DFT results

## CuLiS2 in Pnnm, orthorhombic, -3% biaxial strain in the (010) plane
HSE06 hybrid DFT results
calculated band gap: 0.94 eV

## ZrNbSi2O8 in P1
GGA-PBEsol results
calculated band gap: 0.00 eV

## Ge3O6S in Cmcm, orthorhombic, at 4 GPa
PBE0@PBE results
calculated band gap: 4.56 eV

## AsF6Na in R-3, rhombohedral
PBE+D3 results
calculated band gap: 4.69 eV